compound; system; functional; remark; segregation energy from a substitutional site in bulk Mo (negative if bound) [eV]
Re in the Σ5 (001) twist grain boundary of BCC Mo; substituting for Mo 3.4 Å from the boundary plane, one solute atom per 0.99 nm²; r2SCAN; this method missed its lab check; -0.13